| Compound | Symmetry | Method | Result |
|---|---|---|---|
| Rb2LaYO4 | P2/m | SevenNet-0+D3(BJ) (machine-learned potential) | shear modulus (Hill average) 36.93 GPa; Young's modulus (Hill average) 95.33 GPa; Poisson's ratio (Hill average) 0.290; longitudinal speed of sound in a polycrystal 4.884 km/s; transverse speed of sound in a polycrystal 2.654 km/s; elastic Debye temperature 334.4 K |
| rhombohedral CaBaPBr | R-3m | PBEsol | shear modulus (Hill average) 12.27 GPa; Young's modulus (Hill average) 31.99 GPa; elastic constant C11 53.60 GPa; elastic constant C12 31.56 GPa; elastic constant C13 23.11 GPa |
| Ca4S3 | R-3m | PET-OMat-S (machine-learned potential) | shear modulus (Hill average) 27.55 GPa; Young's modulus (Hill average) 67.55 GPa; elastic constant C11 81.21 GPa; elastic constant C12 22.77 GPa; elastic constant C13 20.71 GPa; elastic constant C33 79.14 GPa |
| monoclinic Pd<sub>7</sub>CuZr<sub>4</sub>Mg<sub>4</sub> | Cm | SevenNet-0 (machine-learned potential) | shear modulus (Hill average) 29.73 GPa; Young's modulus (Hill average) 82.15 GPa; Poisson's ratio (Hill average) 0.382; longitudinal speed of sound in a polycrystal 4.631 km/s; transverse speed of sound in a polycrystal 2.026 km/s; elastic Debye temperature 258.9 K |